| Crystal | Space group | Theory | Remark | Result | measured |
|---|---|---|---|---|---|
| ClN₉O₃₁Zn₅ | P1, #1 | r²SCAN+rVV10 | - | ΔHf -0.57 eV per atom | - |
| Au₃BiBr₂O₂ | C2/m, #12 | r²SCAN+rVV10 | - | ΔHf -0.34 eV per atom | - |
| ScCo | Pm-3m | r²SCAN | - | mass density 5.58 g/cm3; E_compound − E_competing phases -79 meV/atom; cohesive energy (E_coh) 4.67 eV per atom; DOS(EF) 0.28 per eV per atom | - |
| Sm30O44(O2) | C2/m | HSE06 | 4f levels left out | calculated bandgap 5.40 eV | - |
| As₆K₄Mn₇ | C2, #5 | r²SCAN | - | ΔHf -0.57 eV per atom | - |
| BiNaO₆Tc₂ | R3, #146 | HSE06 | - | ΔHf -1.49 eV per atom | - |
| PbPtS₃ | Pnma, #62 | r²SCAN+rVV10 | - | magnetic moment per atom 0.00 μ_B/atom | - |
| Ge₂N₂S | Cmc2₁, #36 | HSE06 | - | calculated smallest direct band-gap energy Eg,dir 4.00 eV; mass density 4.31 g/cm3; E_compound − E_competing phases 50 meV/atom | - |
| LaCoGe3 | I4mm | r²SCAN | - | mass density 7.43 g/cm3; E_compound − E_competing phases -45 meV/atom; cohesive energy (E_coh) 4.63 eV per atom; DOS(EF) 0.35 per eV per atom | - |
| Li2CoTiO4 | C2 | r²SCAN+U | - | maximum magnetic moment on an individual atom 2.54 Bohr magnetons; magnetic polarization J 0.00 T; energy of the lowest non-ferromagnetic order relative to the ferromagnetic state -49 meV per magnetic atom | - |
| FOSb | Pca2₁, #29 | HSE06 | - | calculated bandgap 4.61 eV | - |
| AlPO4 | I-4 | r²SCAN0 | - | calculated smallest direct band-gap energy Eg,dir 8.77 eV; mass density 2.19 g/cm3; E_compound − E_competing phases -82 meV/atom | AlPO4 (phase not stated): density 2.56 g/cm³ (296 K) |